Simulation summary

FrUI6 (C2) was studied in DFT-HSE06, where its calculated band gap equals 1.73 eV.